First-principles data

crystal & symmetry & system & theory & remark & energy of formation [eV/atom] \\
\hline
Sn8Rh5Ir & P-1 & - & SevenNet-0 (machine-learned potential) & - & -0.5 \\
MgHg2S3 & Cmc21 & - & PET-OMat-S (machine-learned potential) & - & -0.6 \\
Ga3InP3Sb & Pm & - & MACE-MPA-0+D3(BJ) (machine-learned potential) & - & -0.2 \\
AsP3 & Cm & sheet, 1 monolayer & PET-MAD-S 1.6 (machine-learned potential) & doubtful: it includes the strain energy of another functional's geometry & 0.1 \\
ZnNi2Sc2 & Immm & - & HSE06 & doubtful: it includes the strain energy of another functional's geometry & -0.5 \\
Ni2Al2Co2TaTi & Cm & - & PBEsol & - & -0.3 \\
Hg4Mg4RbCsAs6 & Fmmm & - & SG4 & - & -0.3 \\
ZnAg2Sc & Cmcm & - & SG4 & doubtful: it includes the strain energy of another functional's geometry & -0.2 \\
VTiTa4O12 & Cm & - & r²SCAN & - & -3.0 \\
Cu4Mg2SiGeS6Se2 & Cm & - & SevenNet-0 (machine-learned potential) & - & -0.6 \\
AlGa5N3As3 & P31m & - & vdW-DF-cx & doubtful: it includes the strain energy of another functional's geometry & -0.3 \\
BaNiGe2 & R-3m & - & BEEF-vdW & doubtful: it includes the strain energy of another functional's geometry & -0.5 \\